Simulation summary

crystal  case  functional  mean density of states in a window of roughly ±0.4 eV centred on EF [states/eV per atom]
orthorhombic tungsten diphosphide  germanium substituting for tungsten, 1 of 12 replaced  TM  0.257